NpF3 (P63/m)
functional: HSEsol
computed electronic band gap: 3.35 eV